diamond cubic Si [Fd-3m], B on Si's site next to interstitial Ni, charge 0, spin 1/2, about Cs symmetry, nucleus: Ni with 1 B at 2.10 Å and 7 Si at 2.44 to 2.77 Å, part of the defect and with the most spin; HSE06 (remark: transition-metal guests' couplings missed their lab check; much of the isotropic part may be the PAW potential's error; the orbital term is left out, and may be large); nickel-61 hyperfine coupling tensor eigenvalue closest to zero -103 MHz; ⁶¹Ni principal hyperfine coupling constant of intermediate magnitude 113 MHz; largest-magnitude principal value of the ⁶¹Ni hyperfine tensor 131 MHz; core-electron contribution to the isotropic hyperfine constant A_iso of nickel-61 76.2 MHz